First-principles data

Q: What does HSE06 on r²SCAN geometries give for a Ga atom (bonded to 5 O; 2.51 Å from the defect) at an O vacancy holding two H (charge +2; as one H on metal and a hydroxyl; the missing O was bonded to 2 In and 1 Zn; nearest metals In at 2.0 Å, In at 2.3 Å, Zn at 2.7 Å, Ga at 3.4 Å and Ga at 3.6 Å) in InGaZnO₄ in the amorphous state (remark: such values missed their lab check; a learned potential made the glass; the structure isn't a minimum in HSE06)?
A: The ⁷¹Ga quadrupole coupling constant (C_Q) is 9.0 MHz.

Q: What does HSE06 on r²SCAN geometries give for a Ga atom (bonded to 5 O; to 4 O without the defect; 3.32 Å from the defect) at an O vacancy (charge 0; the missing O was bonded to 3 Ga; nearest metals Ga at 1.5 Å, Ga at 1.6 Å, Ga at 2.5 Å, Ga at 3.3 Å and Ga at 3.3 Å) in Ga₂O₃ in the amorphous state (remark: such values missed their lab check; a learned potential made the glass)?
A: The ⁷¹Ga quadrupole coupling constant (C_Q) is -15.9 MHz.

Task: estimate the r²SCAN with semicore states result for a Ga atom (bonded to 6 O at 1.90 to 2.20 Å) in a-GaZnO (Ga:Zn = 2:1) (defect-free, quenched sample 2) (remark: such values missed their lab check; a learned potential made the glass).
Answer: ⁷¹Ga quadrupole coupling constant (C_Q) -19.4 MHz

Q: What does r²SCAN give for a Ga atom (bonded to 5 O; 3.58 Å from the defect) at an O vacancy (charge +2; the missing O was bonded to 1 In and 2 Ga; nearest metals Ga at 2.4 Å, In at 2.5 Å, Ga at 2.9 Å, Ga at 2.9 Å and Ga at 3.3 Å) in amorphous In-Ga-Zn oxide (In:Ga:Zn = 1:4:1) (remark: such values missed their lab check; a learned potential made the glass)?
A: The ⁷¹Ga quadrupole coupling constant (C_Q) is -23.4 MHz and the asymmetry parameter η of the electric field gradient tensor is 0.12.